{"compound": "Mn3Ti2NbP6", "space_group": "P-31m", "method": "PBE", "density [g/cm³]": 5.155, "mean distance to the nearest neighbour [Å]": 2.397, "lattice constant a [Å]": 5.856, "lattice constant c [Å]": 5.849, "mean distance from Ti to its 6 nearest neighbours [Å]": 2.514, "mean distance from Nb to its 6 nearest neighbours [Å]": 2.537}
{"compound": "TiCrS2", "space_group": "P-3m1", "system": "(10-10) surface, 11.7 Å film", "method": "PBE", "work function [eV]": 4.5}
{"compound": "Al2InN3", "space_group": "P-3m1", "method": "PET-OMat-S (machine-learned potential)", "energy of formation [eV/atom]": -0.6}
{"compound": "ZrTe2", "space_group": "P-3m1", "system": "atomically thin sheet, 1 layer", "method": "LDA", "cleavage energy [J/m2]": 0.4}